Computed values

[r2SCAN+rVV10] VS2 [P63mc, #186]: nearest neighbours (V–S) = 2.35 Å
[r2SCAN+U] BaLa4Cu4FeO13 [P4/m]: nearest neighbours (Cu–O) = 1.86 Å, nearest neighbours (Fe–O) = 1.96 Å, nearest neighbours (La–O) = 2.47 Å, nearest neighbours (Ba–O) = 2.95 Å
[r2SCAN] chalcopyrite In0.5Ga0.5P [I-42d, #122]: nearest neighbours (Ga–P) = 2.37 Å, nearest neighbours (In–P) = 2.55 Å
[r2SCAN+rVV10] Pd2AuF6 [C2/m]: nearest neighbours (Pd–F) = 1.97 Å, nearest neighbours (Au–F) = 2.11 Å
[r2SCAN+rVV10] As2Se3 [P21/m, #11]: nearest neighbours (As–Se) = 2.43 Å
[r2SCAN] EuSi2O2N2 [P1, #1]: nearest neighbours (Si–O) = 1.61 Å, nearest neighbours (Si–N) = 1.72 Å, nearest neighbours (Eu–O) = 2.47 Å
[r2SCAN+rVV10] CoFeCa2B2 [P-4m2, #115]: nearest neighbours (Co–B) = 1.97 Å, nearest neighbours (Fe–B) = 1.97 Å, nearest neighbours (Ca–Fe) = 2.94 Å
[r2SCAN] layered perovskite Ti2Ca3O7: nearest neighbours (Ti–O) = 1.92 Å, nearest neighbours (Ca–O) = 2.28 Å
[r2SCAN+U] V2Ni2BaO8 [R-3, #148]: nearest neighbours (V–O) = 1.66 Å, nearest neighbours (Ni–O) = 2.06 Å, nearest neighbours (Ba–O) = 2.93 Å
[r2SCAN+rVV10] C6H8BaN6O8 [P-1, #2]: nearest neighbours (O–H) = 0.97 Å, nearest neighbours (N–H) = 1.03 Å, nearest neighbours (C–O) = 1.24 Å, nearest neighbours (C–N) = 1.34 Å, nearest neighbours (Ba–O) = 2.72 Å
[r2SCAN+rVV10] TaWS4 [Pm]: nearest neighbours (W–S) = 2.41 Å, nearest neighbours (Ta–S) = 2.44 Å
[r2SCAN] VLaOSe2 [C2/m, #12]: nearest neighbours (V–O) = 1.98 Å, nearest neighbours (La–O) = 2.41 Å, nearest neighbours (V–Se) = 2.57 Å
[r2SCAN] Al9Rh2 [P21/c, #14]: nearest neighbours (Rh–Al) = 2.45 Å
[r2SCAN+rVV10] Nb2S9 [P-1, #2]: nearest neighbours (S–S) = 2.04 Å, nearest neighbours (Nb–S) = 2.47 Å
[r2SCAN] ZrTi2N4 [Cmcm]: nearest neighbours (Ti–N) = 2.00 Å, nearest neighbours (Zr–N) = 2.14 Å
[r2SCAN+rVV10] CeNCl [R-3m]: nearest neighbours (Ce–N) = 2.28 Å, nearest neighbours (Ce–Cl) = 2.88 Å
[r2SCAN] In2Zn4Ca3 [C2/m, #12]: nearest neighbours (Zn–Zn) = 2.60 Å, nearest neighbours (Zn–In) = 2.72 Å, nearest neighbours (Ca–Zn) = 3.06 Å
[r2SCAN+rVV10] 3R-MoTe2 [R3m, #160]: nearest neighbours (Mo–Te) = 2.72 Å
[r2SCAN+rVV10] OsBr2Cl6 [P21/c]: nearest neighbours (Os–Cl) = 2.27 Å, nearest neighbours (Br–Cl) = 2.41 Å
[r2SCAN] Sc2InO [Cmcm]: nearest neighbours (Sc–O) = 2.08 Å, nearest neighbours (Sc–In) = 2.99 Å
[r2SCAN+rVV10] BiAuCu [P-3m1, #164]: nearest neighbours (Cu–Cu) = 2.38 Å, nearest neighbours (Cu–Au) = 2.68 Å, nearest neighbours (Au–Bi) = 2.84 Å
[r2SCAN+rVV10] Mg2BaP2 [P-3m1, #164]: nearest neighbours (Mg–P) = 2.62 Å, nearest neighbours (Ba–P) = 3.27 Å
[r2SCAN+rVV10] AlMg2AgSe4 [I-42m, #121]: nearest neighbours (Al–Se) = 2.39 Å, nearest neighbours (Mg–Se) = 2.56 Å, nearest neighbours (Ag–Se) = 2.66 Å
[r2SCAN+U] orthorhombic FeCaO3: nearest neighbours (Fe–O) = 1.92 Å, nearest neighbours (Ca–O) = 2.35 Å
[r2SCAN+rVV10] ZrTeSe [C2/m, #12]: nearest neighbours (Zr–Se) = 2.68 Å, nearest neighbours (Zr–Te) = 2.91 Å
[r2SCAN] rock-salt PaN: nearest neighbours (Pa–N) = 2.47 Å
[r2SCAN+rVV10] Sn2CdAs2 [R-3m, #166]: nearest neighbours (Sn–As) = 2.75 Å, nearest neighbours (Cd–As) = 2.89 Å
[r2SCAN] TaTi7C8 [Fm-3m, #225]: nearest neighbours (Ti–C) = 2.16 Å, nearest neighbours (Ta–C) = 2.18 Å
[r2SCAN] VZrP [Pnma, #62]: nearest neighbours (V–P) = 2.44 Å, nearest neighbours (Zr–P) = 2.67 Å
[r2SCAN+rVV10] alpha-Mg3Sb2: nearest neighbours (Mg–Sb) = 2.81 Å
[r2SCAN+rVV10] WTaSeS3 [Pm, #6]: nearest neighbours (W–S) = 2.41 Å, nearest neighbours (Ta–S) = 2.44 Å, nearest neighbours (W–Se) = 2.54 Å
[r2SCAN+U+rVV10] TiMn2O6 [C2/m, #12]: nearest neighbours (Mn–O) = 1.90 Å, nearest neighbours (Ti–O) = 1.95 Å